First-principles data

Q: What does r2SCAN give for the (100) surface of NaLiSeO4 (space group I-4) (13.2 Å film)?
A: The conduction band minimum below the vacuum level is 3.3 eV.

Q: What does PBEsol give for the (11-20) surface plane of Cd3Mg2SeTe4 (space group R3m, rhombohedral) (9.0 Å film)?
A: The conduction band minimum below the vacuum level is 3.9 eV.

Q: What does r2SCAN give for the (010) surface plane of ordered In0.25Al0.75P (space group Cm, monoclinic) (5.9 Å film)?
A: The conduction band minimum below the vacuum level is 4.3 eV.

Task: estimate the HSE12 result for the (100) surface plane of Zn2MgSSe2 (space group Imm2, orthorhombic) (9.9 Å film).
Answer: conduction band minimum below the vacuum level 3.1 eV

Q: What does HISS give for the (100) surface plane of InAg2BS4 (space group I-4, tetragonal) (5.5 Å film)?
A: The conduction band minimum below the vacuum level is 3.7 eV.

Task: estimate the r2SCAN result for the (11-20) surface plane of AuFeSr2O6 (space group R-3, rhombohedral) (5.6 Å film) (remark: not the ground state).
Answer: conduction band minimum below the vacuum level 5.1 eV

Q: What does r2SCAN give for the (010) surface of Cu2ZnSiS3Se (space group Cm) (11.1 Å film)?
A: The conduction band minimum below the vacuum level is 3.8 eV.

Q: What does r2SCAN give for the (10-11) surface plane of Mg2BaP2O8 (space group P-3, trigonal) (4.0 Å film)?
A: The conduction band minimum below the vacuum level is 1.8 eV.

Q: What does SCAN+rVV10 give for the (010) surface plane of SnCuSbSe3 (space group P2_1/m, monoclinic) (8.0 Å film)?
A: The conduction band minimum below the vacuum level is 4.4 eV.

Q: What does HSE06+D3(BJ) give for a sheet of VSn2Se6 (space group C2/m) (2 layers) (remark: doubtful: this k-mesh is coarse for a metal)?
A: The conduction band minimum below the vacuum level is 5.8 eV.

Task: estimate the HSE06 result for the (10-10) surface plane of AlFeCu2O4 (space group P-3m1, trigonal) (7.3 Å film) (remark: doubtful: this k-mesh is coarse for a metal).
Answer: conduction band minimum below the vacuum level 4.4 eV

Task: estimate the HISS result for the (110) surface plane of Ga2InAs3 (space group C222_1, orthorhombic) (16.5 Å film).
Answer: conduction band minimum below the vacuum level 3.5 eV

Task: estimate the r2SCAN+D3(BJ) result for the (001) surface plane of perovskite GaYO3 (space group Pnma, orthorhombic) (7.9 Å film).
Answer: conduction band minimum below the vacuum level 3.0 eV

Task: estimate the r2SCAN+D3(BJ)-ATM result for the (100) surface plane of BiCaLi (space group Pnma, orthorhombic) (11.5 Å film).
Answer: conduction band minimum below the vacuum level 2.7 eV

Task: estimate the TASK result for the (100) surface plane of MgCaP (space group I4/mmm, tetragonal) (4.1 Å film).
Answer: conduction band minimum below the vacuum level 1.9 eV

Task: estimate the r2SCAN result for the (010) surface plane of SiGe2N4 (space group P2_1/m, monoclinic) (6.0 Å film).
Answer: conduction band minimum below the vacuum level 4.6 eV

Q: What does PBEsol give for a sheet of TaMoSe4?
A: The conduction band minimum below the vacuum level is 5.2 eV.

Q: What does PBEsol give for the (100) surface plane of Al4PAs2Sb (space group I-42m, tetragonal) (14.4 Å film)?
A: The conduction band minimum below the vacuum level is 4.8 eV.

Task: estimate the PBEsol result for the (100) surface of Ba2TiSe4 (space group I4/mmm) (12.3 Å film) (remark: doubtful: the cell's symmetry or starting geometry may have kept it from a lower structure).
Answer: conduction band minimum below the vacuum level 4.3 eV

Q: What does rev-vdW-DF2 give for a sheet of BiSbSe2Te (space group R3m) (1 layer)?
A: The conduction band minimum below the vacuum level is 5.0 eV.

Q: What does LDA give for the (100) surface of MgZnSe2 (space group Pmn21) (6.1 Å film)?
A: The conduction band minimum below the vacuum level is 3.9 eV.

Q: What does HISS+SOC give for the (100) surface plane of BiK3O4 (space group P-1, triclinic) (12.1 Å film)?
A: The conduction band minimum below the vacuum level is 2.5 eV.

Task: estimate the HISS result for the (010) surface plane of Cd3Se2Te (space group Imm2, orthorhombic) (13.2 Å film).
Answer: conduction band minimum below the vacuum level 4.1 eV

Task: estimate the WC result for Te substituting for S (next to 2 Hf and 1 Zr) in a sheet of Hf3ZrS8 (1 in 24).
Answer: conduction band minimum below the vacuum level 5.2 eV

Q: What does HSE06 give for the (010) surface plane of RbSbF3Br (space group P-1, triclinic) (13.6 Å film)?
A: The conduction band minimum below the vacuum level is 1.7 eV.

Q: What does TASK give for the (110) surface plane of Fr2Se3 (space group Cmc2_1, orthorhombic) (6.5 Å film)?
A: The conduction band minimum below the vacuum level is 1.3 eV.

Q: What does HSE06 give for a (100) film of VZnAgO4 (about 8 Å thick, with Se for the outermost O)?
A: The conduction band minimum below the vacuum level is 3.7 eV.

Q: What does BEEF-vdW give for the (11-20) surface of Cd3ZnS4 (space group R3m) (8.1 Å film)?
A: The conduction band minimum below the vacuum level is 4.4 eV.

Q: What does LDA give for a neutral oxygen vacancy in a sheet of VOF3 (40-atom cell) (remark: doubtful)?
A: The conduction band minimum below the vacuum level is 6.6 eV.

Q: What does PBEsol give for a substitutional lead impurity at the antimony site (site 2 of 2) in a sheet of InSbSe (1 in 12) (remark: doubtful)?
A: The conduction band minimum below the vacuum level is 4.7 eV.

Task: estimate the sX-LDA result for a sheet of Sc2Se3 (space group R-3m, rhombohedral) (2 layers).
Answer: conduction band minimum below the vacuum level 5.1 eV

Q: What does LDA give for a sheet of SbSeCl (space group P6_3mc, hexagonal) (2 layers) (remark: doubtful)?
A: The conduction band minimum below the vacuum level is 5.9 eV.